With the study of a defect (r2SCAN, along one configuration coordinate), we obtain for a Cr-for-Bi substitution in Bi12SnO20 (space group I23, No. 197) a defect emission linewidth (FWHM) at T = 300 K of 0.66 eV and a defect electron-phonon coupling strength (Huang-Rhys S) of 22.5.